DFT-r2SCAN run on EuVO₃Cl (P2₁/c, monoclinic) finished: NN V–O separation = 1.64 Å, NN Eu–O separation = 2.45 Å, NN Eu–Cl separation = 2.91 Å
DFT-r2SCAN run on AcAg₂ (P6/mmm, hexagonal) finished: nearest-neighbour Ag–Ag distance = 2.78 Å, NN Ac–Ag separation = 3.44 Å
r2SCAN+rVV10 run on Rb₅I₄Br (Immm, orthorhombic) finished: NN Rb–Br separation = 3.47 Å, NN Rb–I separation = 3.61 Å
DFT-r2SCAN run on TiIr3Al2 (P4/mmm) finished: NN Ir–Al separation = 2.59 Å, NN Ti–Ir separation = 2.72 Å